DFT results

| Crystal | Space group | Case | Functional | Result |
|---|---|---|---|---|
| Sb3SeS3 | #2 | - | G₀W₀@r²SCAN | narrowing of the bands at the Fermi level by G0W0 from r2SCAN -8 %; occupied bandwidth by G0W0 from r2SCAN 6.29 eV; quasiparticle weight Z at the Fermi level by G0W0 from r2SCAN 0.66 |
| Ba3Ca4 | #139 | (001) surface | DFT (r2SCAN) | work function 2.22 eV |
| NdGa3(BO3)4 | R32 | - | Meep, on r²SCAN with the gap of HSE06 | wire-grid extinction ratio at 193 nm -0.1 dB; wire-grid transmittance at 193 nm 96 % |
| Nb3S2 | #139 | - | DFT (r2SCAN) | spread of the superconducting gap over the Fermi surface in r2SCAN, with any correction for spin-orbit coupling 116 %; London penetration depth without defects in r2SCAN, with any correction for spin-orbit coupling 58 nm; coherence length without defects in r2SCAN, with any correction for spin-orbit coupling 317 nm; product of λ and the phonons' mean square energy in r2SCAN, with any correction for spin-orbit coupling 263 meV²; logarithmic mean energy of the phonons that couple in r2SCAN, with any correction for spin-orbit coupling 19.6 meV |
| Sc4AgZn3 | #166 | - | Meep, on r²SCAN | contrast of the mask's dense lines 91.4 %; mask's difference in best focus between two pitches 10.8 nm |
| ordered CuIn0.5Al0.5S2 | #82 | - | a model fitted to full electron-phonon transport (PBEsol, on bands fitted to HSE06's, with spin-orbit coupling) | best power factor with holes, as a mean over directions, by a model fitted to full matrix elements 21 μW/(cm K²) |
| YZrSn | #129 | (001) surface | DFT (r2SCAN) | surface energy 0.74 J/m2 |
| TbVO3 | Pnma | - | r²SCAN+U with independent particles and r²SCAN+U's gap | spread of the onset of absorption between polarisations 0.08 eV; electronic permittivity by independent particles 5.47; absorption coefficient at 589 nm 0.21 per μm; limiting solar efficiency of a film 30 nm thick 6.05 % |